Computed values

- α-cristobalite SiO2(101) surface with 4.9 single silanol groups per nm², band of the Si-O stretch of OH bonded to Si (mixed with the motion of the slab's own bonds; the highest in wavenumber of 3 such; one mode per cell) at the reacting site after the step O-H* + Si(nPr)(OMe)3 → O-Si(OMe)3* + C3H8, 1.6 nm² per periodic cell: PBEsol (remark: not checked against measurements; the product may have lower forms) IIR per cell (E ⊥ surface) 13 km/mol
- 3C-SiC (No. 216), copper substitutional on silicon, 3C polytype, charge 0, spin 3/2, about Td symmetry, nucleus: Cu with 4 C at 2.01 Å, part of the defect and with the most spin: r²SCAN on HSE06 geometries (remark: transition-metal guests' couplings missed their lab check; the orbital term is left out, and may be large) axial hyperfine parameter b of copper-63 (A∥ = a_iso + 2b) 0.00 MHz
- m-HfO2, magnesium substitutional on hafnium complexed with a zirconium substitutional on hafnium, charge 0, atom: O with 1 O at 1.50 Å, 1 Hf at 2.19 Å, 1 Zr at 2.22 Å and 1 Mg at 2.27 Å, 2.2 Å from the defect: PBEsol ΔSCF on r²SCAN geometries (remark: such values missed their lab check; less sure, as charge may have moved towards the hole) oxygen 1s core-electron binding energy minus its value at the same site in the defect-free lattice 2.29 eV, O 1s binding energy minus its site-averaged value in the defect-free lattice 2.06 eV
- Si(001)-(2×1):H at an in-plane strain of +3.0%, reaction H* + H* → H2(g) (recombinative desorption; both atoms leave one Si atom) with both atoms from the first of two neighbouring top atoms that aren't dimerised (SiH-H and SiH-H), in-plane supercell area 2.51 nm²: RPBE//r²SCAN+rVV10 (remark: r2SCAN+rVV10 missed its lab check on barriers; the saddle may be that of another motion) activation barrier, largest rise from a minimum to a saddle 1.90 eV, reverse activation energy, taken as the largest rise from a minimum to a saddle point 0.12 eV
- amorphous In-Ga-Zn oxide (In:Ga:Zn = 3:2:1), O atom (bonded to 1 In, 1 Ga and 1 Zn; 3.16 Å from the defect) at an O vacancy holding one H (charge +1; as H on metal; the missing O was bonded to 4 In; nearest metals In at 2.0 Å, In at 2.2 Å, In at 2.2 Å, In at 2.3 Å and Ga at 3.3 Å): HSE06 on r²SCAN geometries (remark: such values missed their lab check; a learned potential made the glass) ¹⁷O quadrupole coupling constant (C_Q) 4.36 MHz
- monoclinic (P21/c) Hf0.5Zr0.5O2 with Ti on 12.5% of the cation sites, clamped to the polar phase's (111) plane at 0% biaxial strain, in its own lowest orientation, one quasi-random Hf14Zr14Ti4O64 cell: LDA (remark: not checked against measurements; the monoclinic phase is strongly distorted) energy relative to the polar orthorhombic Pca2_1 film 39.9 meV per formula unit
- cubic Y2O3 (No. 206), calcium substitutional on yttrium complexed with a zirconium substitutional on yttrium, charge -1, spin 1/2, on the Y site with 6 O at a mean 2.28 Å and the Y site with 6 O at a mean 2.28 Å, about C1 symmetry, nucleus: Ca with 6 O at 2.35 to 2.44 Å, part of the defect, 3.57 Å from the atom with the most spin: PBEsol on HSE06 geometries CQ(⁴³Ca) -3.92 MHz, atomic spin population (Voronoi partitioning) 0.001 electrons
- alpha-Al2O3 (R-3c), La on Al's site next to interstitial O, charge +2, spin 1, about C1 symmetry, nucleus: O with 3 Al at 1.88 to 2.01 Å and 1 O at 2.10 Å, with the most spin: r²SCAN on HSE06 geometries (remark: in a test radical the isotropic part was over 25% off the all-electron value) ¹⁷O A_iso -41.1 MHz, anisotropic ¹⁷O hyperfine coupling constant b (A∥ = a + 2b) -41.4 MHz
- adsorbate-free W(110), C atom (bonded to 3 H and C) of intact adsorbed butanal, adsorbed at an areal density of 0.88/nm²: r²SCAN ΔSCF on r²SCAN+rVV10 geometries (remark: not checked against measurements; the hole is probably overscreened in this small cell) core-level C 1s binding-energy shift (relative to C bonded to 3 H and C in gaseous butanal, after adding the adsorbate-free surface's work function) -0.82 eV, final-state (screening) part of the C 1s shift (relative to C bonded to 3 H and C in gaseous butanal, after adding the adsorbate-free surface's work function) -1.65 eV
- Ca2 Cd1 Pt2 (No. 71), (100)-oriented single crystal, current direction [010], completely diffuse boundary scattering at the surfaces: r²SCAN + a Boltzmann size-effect model (remark: not checked against measurements; its bulk resistivity comes from a calculation that missed its lab check) 295 K resistivity of a 5 nm-thick film 20.0 uOhm cm, 295 K resistivity of a 10 nm-thick film 15.7 uOhm cm, 295 K resistivity of a 20 nm-thick film 13.2 uOhm cm
- monoclinic ZrO2 (No. 14), arsenic substitutional on oxygen, O site, CN = 3 (Zr), d_avg = 2.09 Å, M = 0 μB (q = +3), 1 μB (q = +2), metastable at q = +3: HISS (remark: it has rearranged away from the named sites; one charge is never the lowest (negative U); such values missed their lab check) lattice relaxation energy in charge state +3, starting from the relaxed structure of charge state +2 1.84 eV, Huang–Rhys S of the final charge state +3 after a vertical transition at the geometry of charge state +2 35, ħω_eff, charge state q = +3, along the +3/+2 configuration coordinate 48 meV, lattice relaxation energy in charge state +2, starting from the relaxed structure of charge state +3 1.52 eV, Huang–Rhys S of the final charge state +2 after a vertical transition at the geometry of charge state +3 54, ħω_eff, charge state q = +2, along the +3/+2 configuration coordinate 25 meV